Computed values

monoclinic ordered PtSSe$_{0.5}$Te$_{0.5}$ [Cm, monoclinic] (-3% [100] uniaxial strain, lateral dimensions fixed) was studied in PET-OMat-S (machine-learned potential) (remark: doubtful: it relaxed to a cell whose proportions differ from the given one's by over 8%), where its energy relative to the unstrained cell equals 2.614 meV/atom and its uniaxial stress, positive in tension equals -1.315 GPa.

tetragonal ordered InP$_{0.5}$Sb$_{0.5}$ [P4/mmm, tetragonal] was studied in WC, where its density of states within about 0.2 eV of the Fermi level equals 0.571 states/eV per atom and its mean Fermi velocity equals 7.562 10⁵ m/s.

Within GGA-PBE, cubic YNb [Pm-3m, cubic] is found to have a formation energy of 0.6 eV per atom.

Within PBE+D3(BJ), rhombohedral AuBiAsBr [R3m, rhombohedral] (+1.6% [1-100] uniaxial strain, lateral dimensions fixed) is found to have a computed band gap of 0.0 eV.